DFT results

We ran TPSS on tetragonal La2RuAlO6 [P4/mmm] and found that its magnetic moment per atom is 0.00 Bohr magnetons per atom.